Q: What does rev-vdW-DF2//r2SCAN+rVV10 give for the reaction CH3* + H* → CH4(g) (recombinative desorption) at neighbouring atoms of two dimers in one row (Si-CH3 and Si-H) on otherwise H-covered Si(001)-2×1 (2.36 nm² cell) (remark: r2SCAN+rVV10 missed its lab check on barriers; a state with two lone dangling bonds may have a lower, spin-polarized form)?
A: The energy barrier is 2.88 eV and the backward barrier from the adsorbed products is 0.93 eV.

Task: estimate the r2SCAN+rVV10 result for the etch step (*CH2)(*O)2SiF + HF(g) + H2O(g) → (*CH2)(*O)SiF2 + *OH + H2O(g) (HF breaking the Si-O back bond, with H2O as the proton's relay; CH2 in place of one of the site's O neighbours) on α-cristobalite SiO2 cut along the (101) plane and hydroxylated to 4.9 Q³ Si–OH groups per nm² (1.63 nm² cell) (remark: this method missed its lab check on barriers).
Answer: activation energy from the adsorbed state 1.32 eV, ETS (relative to separated reactants) 0.01 eV and backward barrier from the surface-bound products 0.44 eV